Simulation summary

r2SCAN+rVV10 run on bare (110) face of RuAl, surface Ru atom (bonded to 6 Al and 4 Ru, and to C and O of the adsorbate; 0.1 Å above the adsorbate-free surface's top heavy atom) beside intact adsorbed HCOOH, coverage 1.00 × 10¹⁴ cm⁻² (remark: at best metastable, as a reacted form is lower) finished: shortest bond length Ru-Al = 2.54 Å, longest bond length Ru-Al = 2.74 Å, shortest bond length Ru-Ru = 2.90 Å, longest bond length Ru-Ru = 3.04 Å, bond length Ru-C (to the adsorbate) = 2.05 Å, bond length Ru-O (to the adsorbate) = 2.23 Å